## tetragonal MgS (magnesium sulfide) (#136), (110) in-plane biaxial strain of -2%
PET-MAD-S 1.6+D3(BJ) (machine-learned potential) results
energy difference ΔE with respect to the unstrained lattice: 5.829 meV/atom
half-trace of the in-plane stress tensor (compression negative): -1.972 GPa

## trigonal Ga4Al4TeSe7 (#156), uniaxially strained by -2% along [11-20]
rVV10 results
energy difference ΔE with respect to the unstrained lattice: 2.664 meV/atom
uniaxial normal stress (compression negative): -1.650 GPa

## kesterite-type CZTSe, (001) plane strained biaxially by +2%, remaining dimensions unchanged
PET-MAD-S 1.6 (machine-learned potential) results
energy difference ΔE with respect to the unstrained lattice: 7.120 meV/atom
half-trace of the in-plane stress tensor (compression negative): 2.358 GPa

## monoclinic ordered Zr0.5Ti0.5O2 (#5), (001) in-plane biaxial strain of -3%
r2SCAN results
energy difference ΔE with respect to the unstrained lattice: 15.57 meV/atom
half-trace of the in-plane stress tensor (compression negative): -6.521 GPa